| Crystal | Symmetry | Theory | Result |
|---|---|---|---|
| ordered Hg₀.₂₅Cd₀.₇₅Se | P4̄3m | r²SCAN+rVV10 | density 6.20 g/cc; energy relative to the most stable decomposition products 9 meV/atom; cohesive energy (E_coh) 2.53 eV atom⁻¹ |
| GaVO4 | I-4 | r²SCAN | density 2.64 g/cc; energy relative to the most stable decomposition products 40 meV/atom; cohesive energy (E_coh) 5.41 eV atom⁻¹ |
| Zn16NbW7O32 | C2 | r²SCAN+U | density 6.54 g/cc; energy relative to the most stable decomposition products 145 meV/atom; D(E_F) 0.15 per eV per atom |
| VHf₇Sr₈N₁₆ | C2/m | r²SCANh | density 8.25 g/cc; energy relative to the most stable decomposition products 87 meV/atom |